First-principles data

At the r²SCAN+U shifted to the HSE06 gap level, AgNiS₂O₈ (P-1) shows a refractive index at long wavelengths of 2.40, an electronic permittivity of 5.78, a refractive index at 589 nm of 1.47, a birefringence at long wavelengths of 1.175, a birefringence at 589 nm of 0.919 and an onset of direct absorption at 1 per μm of 1.30 eV.